formula; symmetry; method; surface energy [J m⁻²]
TaNb₃Be₄B₄(113); P4₂cm; DFT (r2SCAN); 3.58
W₂Fe₆C(010); Pmmm; DFT (r2SCAN); 2.43